* reaction ScCp3* → Sc(cyclo[CCHCHCHCH])Cp2* + H* on Sc/Si-terminated ScSi(010) (axes c < a < b): rev-vdW-DF2 (remark: this method puts whole depositions too far uphill; an adsorbate's ring lies on the surface, and has nearly left its metal) ΔE_rxn (species adsorbed separately) -0.80 eV